First-principles data

## the reaction NH3* → NH2* + H* on Mo(321) precovered with 1.2 PhEt per nm², 1.67 nm² cell, PhEt: ethylbenzene
harmonic transition-state theory on rev-vdW-DF2 results
remark: this method missed its lab check on clean surfaces' barriers; any barrier to entering the layer is left out
common logarithm of the reaction probability per surface collision from the gas phase at 300 °C, layer blocking not included: 0.0

## clean Si(111)-(2×2) adatom reconstruction, neutral S atom on Si's site, in-plane supercell area 1.54 nm²
RPBE//r2SCAN+rVV10 results
remark: r2SCAN+rVV10 missed its lab check; includes a rearrangement of the surface
layer-6-to-top-layer segregation energy at an adatom-bearing site, negative if favourable: -1.50 eV
segregation energy from the sixth atomic layer to the top atomic layer (a threefold site), negative if favourable: -2.10 eV
ΔE_seg(L6→L2), negative for favourable segregation: -1.06 eV
energy change on moving the atom from the sixth layer to the third layer: -0.80 eV

## monoclinic HfO2 (space group P21/c), Si on Hf's site next to Si on Hf's site, charge -1, spin 1/2, about C1 symmetry, nucleus: Si with 4 O at 1.66 to 1.72 Å, part of the defect, 3.97 Å from the atom with the most spin
PBEsol on HSE06 geometries results
remark: this charge is never the stable one; the isotropic part lacks core polarization
Fermi-contact hyperfine coupling a for silicon-29: -7.60 MHz
b(²⁹Si) (A∥ = a + 2b): 0.31 MHz

## W-N bond breaking by aqueous H3PO4 etchant on surface-oxidized W nitride (surface cluster model WO2(OH)-NHWO2OH), 3 extra explicit H2O, [etchant] = 1 M, incoming ligand coordinates to the metal first
ωB97M-V/C-PCM//B3LYP-D4 results
remark: this method missed its lab check; includes the metal's uptake of water; the metal may hold too few waters; forms with a further bridge, which can be much lower, were left out
G(reactant complex) − G(separated reactants) at 25 °C: -63.3 kJ mol⁻¹
Gibbs free energy of the first transition state (W-O bond formation and H transfer) relative to the separated reactants at 25 °C: -48.8 kJ mol⁻¹
Gibbs free energy of the first intermediate (bond intact, new non-water ligand on the metal) relative to the separated reactants at 25 °C: -99.3 kJ mol⁻¹
ΔG(separated reactants → transition state 2) for forming the W–O bond at 25 °C: -69.9 kJ mol⁻¹
Gibbs free energy change at 25 °C from the separated reactants to the second intermediate, with the bond intact and a new non-water ligand on the metal center: -96.3 kJ mol⁻¹
ΔG(separated reactants → product complex) at 25 °C: -145.0 kJ mol⁻¹

## Ca/W co-substituted Hf0.5Zr0.5O2 (monoclinic, P21/c) with cation fractions of 3.12% and 3.12%, respectively, fully relaxed Hf15Zr15CaWO64 supercell, one special quasi-random structure
DFT-HSE06 results
remark: not checked against measurements
calculated bandgap energy (counting any defect levels): 3.8 eV

## zircon-type HfSiO4, Co on the Hf site (Co(Hf)), charge state -1, spin S = 2, roughly C2v local symmetry
DFT-HSE06 results
total spin population on the Co atoms: 3.27 electrons
total spin population on the Hf atoms: 0.00 electrons
total spin population on the O atoms: 0.70 electrons
total spin population on the Si atoms: 0.02 electrons

## cluster of 4 Fe atoms on the bare TaC(100) surface, most stable configuration found, no reaction with the surface
r2SCAN+rVV10 results
remark: this method missed its lab check
E_b = [n E_adatom/slab − E_cluster/slab − (n − 1) E_slab]/n: 0.72 eV
adatom detachment energy (one atom, final state an isolated adatom): 1.41 eV
energy per metal atom referenced to the bulk phase of the metal: 0.98 eV
binding energy per atom relative to free atoms (positive = bound): 3.91 eV
fragmentation energy into adsorbed clusters of 2 and 2 atoms: 1.44 eV

## non-crystalline GeS2, one Xe atom, most stable location in one simulation box, center-to-nearest-atom distance in undisturbed glass: 3.71 Å, shortest contact: Xe···S 3.74 Å
r2SCAN+rVV10 results
remark: not checked against measurements; a learned potential made the glass
ΔE_sol (free gas → dissolved state, negative if exothermic): -0.43 eV
zero-point energy correction to the solution energy: 0.01 eV

## a regular Si-N bond near the interface of nitrided SiO2 on the polar faces of 4H-SiC, 0.3 Å into the amorphous SiO2 from interface 1, the Si face, (0001), of 4H-SiC against nitrided SiO2, total charge 0, reaction: Si-N + HF → Si-F + H-N
r2SCAN+rVV10 results
remark: one path at one site in one model; an end point may not be fully relaxed; more than one step, with one saddle converged; not checked against measurements
reverse energy barrier: 0.80 eV

## α-In2Se3-type Al2S2Se monolayer ordered S-Al-S-Al-Se upward, polar form taken as the one with the 4-coordinated metal below, here a different polar stacking, AbBaC, at that form's lattice constant
DFT (LDA) results
remark: not checked against measurements
total-energy difference E − E(polar): 5.65 meV per 5-atom cell

## interstitial H near the Si2N2O/Si(001) interface, 4.5 Å inside a-Si2N2O from interface 2, N coordination number 1 (q = +1) and 1 (q = -1)
DFT-HSE06 results
remark: one site in one model; shallow levels aren't counted; its depth differs with its charge
Fermi-level-independent charge state within the band gap of Si: 1 e

## Si (space group Fd-3m), substitutional S on the Si site at the 90° Shockley partial dislocation, Burgers vector 1/6⟨112⟩, line along ⟨110⟩, glide plane (111), core structure: glide set, with the double-period reconstruction, one defect per 15.4 Å of line
DFT-r2SCAN results
distance between S and its closest neighboring atom at the core, charge 0: 2.20 Å
net atomic charge of S at the dislocation core from Löwdin population analysis, charge state 0: -0.21 e
distance of the lowest-energy site from the dislocation core centre, charge state 0: 0.6 Å
excess Voronoi cell volume in the defect-free core at its preferred segregation site (charge state 0): 0.8 %